First-principles data

crystal	symmetry	case	method	remark	result
PbO2	Pnma	substitutional Mn impurity at the Pb site, substituted fraction x = 1/8	PBEsol	-	density of states within about 0.4 eV of the Fermi level 0.125 states/eV per atom; spin polarisation near the Fermi level 64.85 %; net spin moment of the cell 2.647 μB; largest spin moment on one atom 2.018 μB
ordered Sn0.125Ge0.875	C2/m	neutral Ge vacancy (site 5 of 5), simulation box of 32 atoms	r²SCAN	doubtful: a label or description may not fit the structure that was computed	density of states within about 0.4 eV of the Fermi level 0.166 states/eV per atom